Within HSE06-D3(BJ), the band of the symmetric Si-C stretch of CH3 bonded to Si (mixed with the symmetric Si-O stretch of O bonded to two Si; one mode per cell) at the reacting site after the step O-H* + SiMe3(NMe2) → O-SiMe3* + HNMe2 on α-quartz SiO₂(101̄0), vicinal silanol density 7.6 nm⁻² (1.3 nm² supercell) (remark: not checked against measurements; the product may have lower forms; less sure, as it couples to atoms that were held) is found to have an IR intensity per cell with the field normal to the surface of 4.4 km/mol.